Simulation summary

The etch step (*O)3Si(OH) + HCl(g) → (*O)3SiCl + H2O(g) (HCl replacing OH) on amorphous SiO₂ (4.1 OH/nm²) (1.45 nm² cell, Si site starting with 1.59, 1.61, 1.64 and 1.65 Å bonds to O) was studied in ωB97M-V//r2SCAN+rVV10 (remark: not checked against measurements; one patch of a glass that a learned potential made; one site of one small amorphous model; the surface is metastable, as it has a lower form), where its adsorption energy E_ads prior to reaction, with negative values for exothermic adsorption equals -0.41 eV, its net reaction energy including product desorption, relative to the separated reactants equals 0.45 eV, its most favorable ΔEr among the sites examined, with reactants and products both at infinite separation equals 0.41 eV, its final-state energy before desorption, relative to the separated reactants equals 0.24 eV and its energy to desorb the gaseous product equals 0.21 eV.
Within r2SCAN ΔSCF on r2SCAN+rVV10 geometries, a Cl atom (bonded to Si, and to Zn of the surface) of intact adsorbed SiMe3Cl on bare a-InGaZnO₄ (surface concentration Γ = 0.86 nm⁻²) (remark: its lab check passed, but had no case like this; one small patch, and a learned potential made the glass; at best metastable, as a reacted form is lower) is found to have a binding energy Eb of the chlorine 2p3/2 level with respect to the vacuum level of the surface without adsorbates (calibrated to one measured line) of 206.20 eV.